Al7BN8 (Cm), In on B's site, an ordered alloy
functional: DD-RSH-CAM
nearest-neighbour In–N distance, charge state -4: 2.20 angstrom
off-center distance of the In dopant, charge state -4: 0.20 angstrom